Calculated properties

- monoclinic Rb5NpO6 (space group C2/m, No. 12): HSE calculated band gap 3.29 eV
- hexagonal LaMnGe3 (space group P63/mmc, No. 194): r²SCAN calculated band gap 0.00 eV
- triclinic C12H40As2Mn3N8S8 (space group P-1, No. 2): HSE calculated band gap 2.52 eV
- tetragonal Sr2LaPt4Ga3 (space group P-4m2, No. 115): r²SCAN calculated band gap 0.00 eV